DFT results

At the r2SCAN+D3(BJ) level, GeO₄Si [C2] (at a pressure of 3 GPa) (remark: doubtful) shows a directional harmonic mean hole mass ⟨1/m_h*⟩⁻¹ of 3.561 m_0.
According to DFT (PBEsol), InScSi2O7 [C2] has a directional harmonic mean hole mass ⟨1/m_h*⟩⁻¹ of 2.507 m_0.
According to rSCAN, AlAsGaP [Pmm2] has a directional harmonic mean hole mass ⟨1/m_h*⟩⁻¹ of 0.253 m_0.
According to r2SCAN meta-GGA, 3R-MoSSe [R3m] (+2% uniaxial strain along [11-20], other dimensions held) has a directional harmonic mean hole mass ⟨1/m_h*⟩⁻¹ of 0.695 m_0.
According to TPSS, NbO₁₀TaV₂ [Amm2] has a directional harmonic mean hole mass ⟨1/m_h*⟩⁻¹ of 1.793 m_0.
According to rev-vdW-DF2, Br₂MoO₂ [Cc] (sheared by +4.5% between the [001] and [010] axes) has a directional harmonic mean hole mass ⟨1/m_h*⟩⁻¹ of 1.407 m_0, a strain energy E_s of 3.303 meV/atom and a stress in shear of 1.038 GPa.
According to rVV10, Se₈Sn₃Zr [P3̄m1] (under biaxial strain of +0.75% in the (0001) plane) (remark: doubtful: the gap is so narrow that the bands may be inverted) has a directional harmonic mean hole mass ⟨1/m_h*⟩⁻¹ of 0.436 m_0.
According to GLLB-SC, GeO₈Si₃ [P2/m] (under biaxial strain of -1% in the (001) plane) has a directional harmonic mean hole mass ⟨1/m_h*⟩⁻¹ of 1.513 m_0.
At the vdW-DF-cx level, AlB₅N₆ [P31m] shows a directional harmonic mean hole mass ⟨1/m_h*⟩⁻¹ of 0.748 m_0.
According to DFT (PBEsol), InLuO₃ [R32] (remark: doubtful) has a directional harmonic mean hole mass ⟨1/m_h*⟩⁻¹ of 1.733 m_0.
At the GFN1-xTB (tight binding) level, Mo4SSe7 [Cm] (+0.8% uniaxial strain along [010]) (remark: doubtful: it relaxed to a cell whose proportions differ from the given one's by over 8%) shows a directional harmonic mean hole mass ⟨1/m_h*⟩⁻¹ of 1.239 m_0, a strain energy E_s of 0.478 meV/atom and a uniaxial stress σ (positive in tension) of 0.939 GPa.
At the r2SCAN meta-GGA level, AlAs₂Ga₄InP₄ [Cm] (under biaxial strain of +2% in the (100) plane) shows a directional harmonic mean hole mass ⟨1/m_h*⟩⁻¹ of 0.219 m_0.
At the DFT (PBEsol) level, Ge₂HfO₆Ti [P4/mmm] (at the lattice parameters of Sn₂HfTiO₆) (remark: doubtful) shows a directional harmonic mean hole mass ⟨1/m_h*⟩⁻¹ of 1.595 m_0.
According to DFT (PBEsol), tetragonal O₃PbTi (under biaxial strain of +1.5% in the (001) plane) has a directional harmonic mean hole mass ⟨1/m_h*⟩⁻¹ of 0.479 m_0, a strain energy E_s of 3.005 meV/atom and an average in-plane normal stress (+ tensile, − compressive) of 2.659 GPa.
At the DFT (PBE) level, Sc2GeHfO7 [Cm] (+2% biaxial strain in the (001) plane, other dimensions held) (remark: doubtful) shows a directional harmonic mean hole mass ⟨1/m_h*⟩⁻¹ of 3.890 m_0.
According to r2SCAN+rVV10, Ge2In2O5 [P-3m1] has a directional harmonic mean hole mass ⟨1/m_h*⟩⁻¹ of 1.190 m_0.
At the DFT (PBEsol) level, Ba₂NbO₆Sc [Amm2] (at the lattice parameters of Sr₂ScNbO₆) (remark: doubtful) shows a directional harmonic mean hole mass ⟨1/m_h*⟩⁻¹ of 1.603 m_0.
According to DFT (PBEsol), SSeZn₂ [P3m1] has a directional harmonic mean hole mass ⟨1/m_h*⟩⁻¹ of 0.340 m_0.
According to DFT (PBEsol), Ga₂InO₆Sc [R3] (under biaxial strain of +2.25% in the (0001) plane) (remark: doubtful) has a directional harmonic mean hole mass ⟨1/m_h*⟩⁻¹ of 2.085 m_0.
At the DFT-LDA level, Zn5Se4Te [I-4m2] shows a directional harmonic mean hole mass ⟨1/m_h*⟩⁻¹ of 0.209 m_0.
According to optB88-vdW, ZrSiC2 [P63mc] (-2% biaxial strain in the (0001) plane) has a directional harmonic mean hole mass ⟨1/m_h*⟩⁻¹ of 0.619 m_0, a strain energy E_s of 11.26 meV/atom and an average in-plane normal stress (+ tensile, − compressive) of -6.804 GPa.
According to DFT (PBEsol), SrBaTi2O6 [P4/mmm] (+1% biaxial strain in the (001) plane) (remark: doubtful) has a directional harmonic mean hole mass ⟨1/m_h*⟩⁻¹ of 1.173 m_0.
At the DFT (PBE) level, O₈Si₃Sn [P2/m] (under biaxial strain of -0.8% in the (001) plane) shows a directional harmonic mean hole mass ⟨1/m_h*⟩⁻¹ of 1.418 m_0.
According to GLLB-SC, SrSi6N8 [Imm2] (remark: doubtful) has a directional harmonic mean hole mass ⟨1/m_h*⟩⁻¹ of 2.020 m_0.